Calculated properties

At the vdW-DF2 level, PtPd3Ni2Si3 (Amm2) (+1.5% biaxial strain in the (001) plane) shows an electronic DOS in a window of about ±0.2 eV centered on the Fermi energy of 0.251 states/eV per atom.
According to r2SCAN, PbB2Te4 (I422) (remark: doubtful) has an effective mass of electrons of 0.39 m_0.
At the HSE12s level, In<sub>2</sub>Ga<sub>2</sub>NSb<sub>3</sub> (#166) shows a V/N of 22 A^3/atom.
According to PET-OMAD-S (machine-learned potential), W3As4 (I4/mmm) has an E<sub>f</sub> of 0.1 eV per atom.
According to v2-sregTM, HfRh<sub>5</sub> (#65) has an electronic DOS in a window of about ±0.2 eV centered on the Fermi energy of 1.128 states/eV per atom.
According to HSE06, Y<sub>4</sub>Pt<sub>4</sub>Ga (#12) has a theoretical electronic band gap of 0.0 eV.
At the PBEsol level, YCuS<sub>2</sub> (#12) shows a bulk elastic modulus of 72 GPa.
According to mBEEF, ZrTiMoPd (#99) has an electronic DOS in a window of about ±0.2 eV centered on the Fermi energy of 0.624 states/eV per atom and a Fermi velocity averaged over the Fermi surface of 3.628 10⁵ m/s.
At the PBEsol level, Mn<sub>3</sub>Fe<sub>3</sub>Pt<sub>2</sub>Ni<sub>4</sub> (#10) shows a lattice parameter a of 7.463 Å, a b-axis length of 2.651 Å, a lattice constant c of 7.863 Å, a ρ<sub>calc</sub> of 10.88 g/cm³, a mean NN distance of 2.494 Å and a conventional unit cell angle β of 110.1 deg.
According to RPA@r2SCAN, Sn<sub>2</sub>InN (#160) has an E<sub>f</sub> of 0.3 eV per atom.
According to r2SCAN, ZnAl<sub>2</sub>O<sub>4</sub> spinel (ε = +1% along [110], all other strain components zero) has a theoretical minimum vertical band gap of 4.661 eV.
According to evGW0@r2SCAN, SnPt2S3Se3 (P3m1) (-2.4% biaxial strain in the (0001) plane, other dimensions held) has a theoretical minimum vertical band gap of 1.773 eV.
At the AM05 level, Mn<sub>2</sub>FeIr<sub>2</sub>CoAl<sub>2</sub> (#115) shows an electronic DOS in a window of about ±0.2 eV centered on the Fermi energy of 0.733 states/eV per atom, a spin polarization near E<sub>F</sub> of 94.90 % and a max. atomic spin moment m<sub>s</sub> of 2.822 Bohr magnetons.
According to r2SCAN+D3(BJ), HfTi<sub>2</sub>S<sub>4</sub>Se<sub>2</sub> (#164) has an E<sub>onset</sub> (α = 10 μm⁻¹) of 1.260 eV, a reflectance at 589 nm of 32.31 %, a real refractive index (589 nm) of 2.668, an imaginary refractive index (589 nm) of 1.520, a real refractive index (193 nm) of 1.796 and an imaginary refractive index (193 nm) of 1.693.
According to GFN1-xTB (tight binding), ordered Hf<sub>0.25</sub>Zr<sub>0.75</sub>S<sub>0.75</sub>Se<sub>1.25</sub> (#8) (under 4 GPa pressure) (remark: doubtful: it relaxed to a cell whose proportions differ from the given one's by over 8%) has a V/N of 22 A^3/atom.
According to EAM (force field), Ti<sub>2</sub>MoCo<sub>6</sub>Ni<sub>3</sub> (#160) has a lowest q = 0 optical phonon frequency ν<sub>opt</sub> (minus sign if imaginary) of 81.38 cm⁻¹.